DFT results

[r2SCAN] amorphous form of InGaZnO4, O atom (bonded to 2 In and 1 Ga; 2.49 Å from the defect) at interstitial H (charge -1; as H on metal; nearest metals Zn at 1.7 Å, Zn at 1.7 Å, Ga at 2.2 Å, In at 2.8 Å and In at 3.0 Å) (remark: such values missed their lab check; a learned potential made the glass; usually not the lowest form at this charge): ¹⁷O NMR quadrupolar coupling parameter C_Q = 4.72 MHz, asymmetry parameter η of the electric field gradient tensor = 0.57